First-principles data

Within GGA-PBEsol, orthorhombic Zr₂SiGe (Pmn2₁, no. 31) (-3% biaxial strain in the (001) plane) is found to have a largest Zr–ligand distance in the first coordination shell of 2.953 Å and an out-of-plane strain ε_⊥ for the (001) orientation of 1.681 %.